First-principles data

LaTiO3 in P-1, neutral La interstitial, 30-atom cell / MS0 / density of states within about 0.4 eV of the Fermi level: 0.284 states/eV per atom
RhTaZr2 in No. 123, (1 1 0)-oriented surface, 7.0 Å film / HSE06 / work function: 4.0 eV